Crystal  Symmetry  Functional  Remark  Result
barium strontium calcium telluride (Ba3SrCa2Te6)  C2/m  r2SCAN+rVV10  -  calculated direct band gap with SOC 1.75 eV
intermetallic Ta2Co3Ru  P6_3/mmc  r2SCAN  -  plasma frequency ωp 1.78 eV; vF,rms 1.16 ×10⁵ m/s; ρ0λ product 20.4 ×10⁻¹⁶ Ω m²; ωp,min 1.71 eV; largest intraband plasma frequency 1.93 eV; electrical resistivity times electron mean free path (ρ·λ) for transport along the best axis 17.6 ×10⁻¹⁶ Ω m²
CrB-type calcium monosilicide  Cmcm  r2SCAN  metallic, and in good metals electrons carry most of the heat  carrier thermal conductivity at room temperature according to the Wiedemann–Franz law 20 W/(m·K); bulk modulus divided by modulus of rigidity 1.36; longitudinal sound velocity 6.86 km s⁻¹; shear sound velocity 4.18 km s⁻¹; Debye sound velocity vD 4.62 km s⁻¹; Debye characteristic temperature 479 K; minimum lattice thermal conductivity κ_min 1.0 W/(m·K)
intermetallic Yb2Ga  Pnma  r2SCAN  -  ε1 at 633 nm 0.20; imaginary part of the dielectric function at 633 nm 20
Na11Zn2O8  Pmm2  r2SCAN  -  Fermi-level DOS projected onto Zn 3d orbitals (per eV per Zn atom) 0.40; Fermi-level DOS projected onto O 2p orbitals (per eV per O atom) 0.75
cesium manganese indium chloride (Cs4Mn3InCl12)  Im-3m  r2SCAN+U+rVV10  -  volume per atom 27 Å^3/atom
yttrium indium selenide (Y6InSe5)  C2/m  r2SCAN+rVV10  -  enthalpy of formation -1.8 eV per atom
La(SeO3)F  P2_1/m  r2SCAN  -  a-axis hole effective mass 1.1 m₀; out-of-plane hole effective mass (⊥ ab) 3.8 m₀; hole mass along the b-axis 8.6 m₀
lithium silver telluride (LiAgTe)  F-43m  r2SCAN  -  mean Li Bader volume 4.2 Å^3; mean Ag Bader volume 24.5 Å^3; mean Te Bader volume 40.3 Å^3
sodium indium bromide (NaIn5Br6)  C2/m  r2SCAN+rVV10  -  formation energy relative to the convex hull 50 meV/atom; atomization energy per atom 2.81 eV per atom; density 4.75 g cm⁻³
potassium strontium fluoride (KSrF3)  Pnma  r2SCAN  -  volume per atom 19 Å^3/atom
barium tantalum sulfide (Ba3Ta2S8)  R-3m  r2SCAN+rVV10  -  calculated minimum direct band gap 2.77 eV; calculated energy gap including spin-orbit interaction 2.56 eV
intermetallic TaNi7Pt4  P-1  r2SCAN  -  closest Ni–Pt contact distance 2.52 angstrom; nearest-neighbour Ni–Ni distance 2.55 angstrom; closest Ta–Ni contact distance 2.56 angstrom
intermetallic Nb6VZn  I4/mmm  r2SCAN  -  enthalpy of formation 0.0 eV per atom
V6P2N  C2/m  r2SCAN  -  per-atom electron population of the occupied V(3d) states 3.9; normalized first moment of the occupied V 3d projected density of states about EF -2.27 eV; per-atom electron population of the occupied P(3p) states 3.7; normalized first moment of the occupied P 3p projected density of states about EF -5.16 eV; per-atom electron population of the occupied N(2p) states 4.1; normalized first moment of the occupied N 2p projected density of states about EF -6.29 eV
intermetallic Mn2FePd5  I4/mmm  r2SCAN  -  Im ε_inter at ħω = 0.5 eV 91; Im ε_inter at ħω = 0.75 eV 52; Im ε_inter at ħω = 1 eV 38; Im ε_inter at ħω = 1.25 eV 29; Im ε_inter at ħω = 1.5 eV 29; Im ε_inter at ħω = 2 eV 30
TaO2I  Cmcm  r2SCAN+rVV10  -  CBM effective mass 0.49 m₀
Ba4PuCl10  I4/m  r2SCAN+rVV10  -  hole effective mass along the c axis 27 m₀
zinc manganese tin oxide (ZnMnSn2O6)  R3  r2SCAN+U shifted to the HSE06 gap  -  refractive index in the long-wavelength limit 1.98; ion-clamped dielectric constant 3.92; RI at 589 nm 2.04; optical anisotropy Δn in the long-wavelength limit 0.044; birefringence value (Δn) at λ = 589 nm 0.053; direct optical absorption onset E_onset at 1 μm⁻¹ 3.32 eV
K2Mn3V2O8(CO3)  P63/m  r2SCAN+U  -  shear modulus 33.8 GPa; elastic modulus (E) 88.2 GPa; Poisson's ratio σ 0.31; density 3.40 g cm⁻³; hydrostatic bulk modulus 75.4 GPa; universal anisotropy index A^U 0.17
ScNi8P2  C2/m  r2SCAN  -  enthalpy of formation -0.5 eV per atom
Li8NbO6  P-1  r2SCAN shifted to the HSE06 gap  -  index of refraction at 589 nm along a principal axis tilted 43° from b 1.87; RI at 589 nm (almost normal to the bc plane) 1.97; refractive index at 589 nm at 42° to the c axis 2.01
intermetallic CaPdZnGa  R3m  r2SCAN  -  per-atom electron population of the occupied Pd(4d) states 9.5; normalized first moment of the occupied Pd 4d projected density of states about EF -3.44 eV; per-atom electron population of the occupied Zn(3d) states 10; normalized first moment of the occupied Zn 3d projected density of states about EF -7.48 eV; per-atom electron population of the occupied Ga(4s) states 1.4; normalized first moment of the occupied Ga 4s projected density of states about EF -6.61 eV
magnesium antimonide (MgSb2)  Immm  HSE06  -  calculated energy gap including spin-orbit interaction 0.00 eV